Calculated properties

Q: What does PET-OMat-S (machine-learned potential) give for the (010) surface plane of PdNi3Si4 (palladium nickel silicide) (No. 11) (6.8 Å film)?
A: The surface energy is 1.51 J m-2.

Q: What does rSCAN give for the (100) surface plane of HfO2 (hafnium oxide) (No. 137) (10.7 Å film) (remark: doubtful: it includes the strain energy of another functional's geometry)?
A: The surface energy is 1.36 J m-2.

Task: estimate the MACE-MPA-0 (machine-learned potential) result for L12 MnNi3 (111) (No. 221) (8.1 Å film).
Answer: surface energy 2.19 J m-2

Q: What does GGA-PBEsol give for the (11-20) surface plane of Co-Ni-Cu-Al compound CoNiCu2Al6 (No. 156) (6.1 Å film)?
A: The surface energy is 1.71 J m-2.